Within LDA, spinel CdIn2O4 in Fd-3m (remark: doubtful: it includes the strain energy of another functional's geometry) is found to have a formation energy of -1.7 eV/atom.

Within PBE+D3(BJ), a sheet of Bi₂Sb₂As₃Br₃ in Cm (1 layer) is found to have a mean distance to the nearest neighbour of 2.689 Å, a height between the outermost atoms of 9.300 Å, a lattice constant a of 4.006 Å and a lattice constant b of 13.76 Å.

Within PBE, a sheet of BiSbSeTe₂ in P2₁/m (3 layers) is found to have an ionization potential of 4.9 eV.

A sheet of rhombohedral molybdenum(IV) sulfide (2 layers) was studied in r²SCAN (remark: doubtful), where its electron affinity equals 4.3 eV. Experimentally, MoS2 (P63/mmc) has an electron affinity of 4 eV.

A neutral Ta monovacancy in TaAsO₅ in P4/nmm (28-atom cell) was studied in PBEsol, where its calculated widest gap near the Fermi level equals 2.971 eV and its calculated gap between filled and empty levels equals 0.000 eV.

A (110) film of AlSb (about 8 Å thick, with As for the outermost Sb) was studied in HSE06, where its calculated band gap equals 0.0 eV.

Within r²SCAN, a (10-11) film of zirconium (about 10 Å thick, with Hf for the outermost Zr) is found to have a work function of 3.9 eV.

Within PBE+D4, BaCa₅ in C2/m (remark: doubtful: it includes the strain energy of another functional's geometry) is found to have a formation energy of 0.0 eV/atom.

A substitutional S impurity at the Sb site (site 2 of 2) in Ga₃As₂Sb in P3m1 (1 in 6) was studied in LDA (remark: doubtful: it includes the strain energy of another functional's geometry), where its substitution energy equals -0.7 eV.

WReO₆ in P4/mmm was studied in r²SCAN (remark: doubtful), where its density of states within about 0.4 eV of the Fermi level equals 0.167 states/eV per atom.

Within r²SCAN, ordered HfMo₀.₅W₀.₅O₅ in Cm is found to have a formation energy of -2.7 eV/atom.

A substitutional Cd impurity at the vanadium site in VAl₃O₆ in R3 (1 in 4) was studied in vdW-DF-C09, where its net spin moment of the cell equals 5 μB and its largest spin moment on one atom equals 1.516 μB.

Within LDA, VTaSe₄ in P6̄m2 (under -0.8% of biaxial strain in the (0001) plane) is found to have a density of states within about 0.4 eV of the Fermi level of 0.681 states/eV per atom, a spin polarisation near the Fermi level of -5.99 % and a largest spin moment on one atom of 0.500 μB.

indium(III) antimonide-I (110) (9.1 Å film) was studied in LDA, where its electron affinity equals 4.1 eV. Experimentally, it has an electron affinity of 4.59 eV (single crystal, (110) face, photoelectric threshold minus gap).

Hf₂Ta₃C₅ (110) in I4/mmm (6.8 Å film) was studied in r2SCAN+rVV10 (remark: doubtful: it includes the strain energy of another functional's geometry), where its surface energy equals 2.0 J/m2.

Within PBE, the (0001) surface of Sc3Cd in P63/mmc (13.0 Å film) is found to have a mean distance to the nearest neighbour of 3.139 Å, a distance between the film's outermost nuclei of 10.44 Å and a shortest distance between two atoms of 3.095 Å.